{"formula": "LuGdBa3S6", "sg": "R-3c", "xc": "r²SCAN+rVV10 shifted to the HSE06 gap", "onset of direct absorption at 1 per μm [eV]": 3.09, "calculated onset above band gap [eV]": 0.07, "onset of direct absorption at 10 per μm [eV]": 3.44, "direct absorption at 589 nm [per μm]": 0.00, "efficiency of an ideal solar cell 0.5 μm thick by direct absorption [%]": 3.5}
{"formula": "AmTiSbO6", "sg": "P312", "xc": "r²SCAN shifted to the HSE06 gap", "onset of direct absorption at 1 per μm [eV]": 3.17, "calculated onset above band gap [eV]": 0.09, "onset of direct absorption at 10 per μm [eV]": 3.28, "direct absorption at 589 nm [per μm]": 0.00, "efficiency of an ideal solar cell 0.5 μm thick by direct absorption [%]": 2.3}
{"formula": "CoFeCrO4", "sg": "P4122", "xc": "r²SCAN+U shifted to the HSE06 gap", "onset of direct absorption at 1 per μm [eV]": 3.26, "calculated onset above band gap [eV]": 0.60, "onset of direct absorption at 10 per μm [eV]": 3.55, "direct absorption at 589 nm [per μm]": 0.00, "efficiency of an ideal solar cell 0.5 μm thick by direct absorption [%]": 2.0}
{"formula": "VNa2OF4", "sg": "C2/c", "xc": "r²SCAN+U shifted to the HSE06 gap", "onset of direct absorption at 1 per μm [eV]": 4.41, "calculated onset above band gap [eV]": 0.07, "onset of direct absorption at 10 per μm [eV]": 6.84, "direct absorption at 589 nm [per μm]": 0.00, "efficiency of an ideal solar cell 0.5 μm thick by direct absorption [%]": 0.0}
{"formula": "MnAc2RaS5", "sg": "I4/mcm", "xc": "r²SCAN+rVV10 shifted to the HSE06 gap", "onset of direct absorption at 1 per μm [eV]": 2.96, "calculated onset above band gap [eV]": 0.32, "onset of direct absorption at 10 per μm [eV]": 3.61, "direct absorption at 589 nm [per μm]": 0.00, "efficiency of an ideal solar cell 0.5 μm thick by direct absorption [%]": 4.6}
{"formula": "KAl(SeO4)2", "sg": "P-3", "xc": "r²SCAN shifted to the HSE06 gap", "onset of direct absorption at 1 per μm [eV]": 6.49, "calculated onset above band gap [eV]": 0.65, "onset of direct absorption at 10 per μm [eV]": 6.87, "direct absorption at 589 nm [per μm]": 0.00, "efficiency of an ideal solar cell 0.5 μm thick by direct absorption [%]": 0.0}
{"formula": "BiNbO4 (bismuth niobate)", "sg": "Pnna", "xc": "r²SCAN shifted to the HSE06 gap", "onset of direct absorption at 1 per μm [eV]": 4.57, "calculated onset above band gap [eV]": 0.22, "onset of direct absorption at 10 per μm [eV]": 4.82, "direct absorption at 589 nm [per μm]": 0.00, "efficiency of an ideal solar cell 0.5 μm thick by direct absorption [%]": 0.0}
{"formula": "wurtzite beryllium telluride", "sg": "P63mc", "xc": "r²SCAN shifted to the HSE06 gap + spin-orbit coupling", "onset of direct absorption at 1 per μm [eV]": 3.84, "calculated onset above band gap [eV]": 1.22, "onset of direct absorption at 10 per μm [eV]": 4.35, "direct absorption at 589 nm [per μm]": 0.00, "efficiency of an ideal solar cell 0.5 μm thick by direct absorption [%]": 0.2}
{"formula": "ScBaNaF6", "sg": "P-31c", "xc": "r²SCAN shifted to the HSE06 gap", "onset of direct absorption at 1 per μm [eV]": 9.30, "calculated onset above band gap [eV]": 0.13, "onset of direct absorption at 10 per μm [eV]": 9.40, "direct absorption at 589 nm [per μm]": 0.00, "efficiency of an ideal solar cell 0.5 μm thick by direct absorption [%]": 0.0}
{"formula": "LiGaS2O8", "sg": "C2/m", "xc": "r²SCAN shifted to the HSE06 gap", "onset of direct absorption at 1 per μm [eV]": 7.40, "calculated onset above band gap [eV]": 0.93, "onset of direct absorption at 10 per μm [eV]": 7.77, "direct absorption at 589 nm [per μm]": 0.00, "efficiency of an ideal solar cell 0.5 μm thick by direct absorption [%]": 0.0}
{"formula": "monoclinic lead(II) phosphate", "sg": "C2/c", "xc": "r²SCAN+rVV10 shifted to the HSE06 gap", "onset of direct absorption at 1 per μm [eV]": 5.04, "calculated onset above band gap [eV]": 0.22, "onset of direct absorption at 10 per μm [eV]": 5.67, "direct absorption at 589 nm [per μm]": 0.00, "efficiency of an ideal solar cell 0.5 μm thick by direct absorption [%]": 0.0}
{"formula": "Ra2PoF8", "sg": "Imm2", "xc": "r²SCAN shifted to the HSE06 gap", "onset of direct absorption at 1 per μm [eV]": 6.65, "calculated onset above band gap [eV]": 0.19, "onset of direct absorption at 10 per μm [eV]": 6.67, "direct absorption at 589 nm [per μm]": 0.00, "efficiency of an ideal solar cell 0.5 μm thick by direct absorption [%]": 0.0}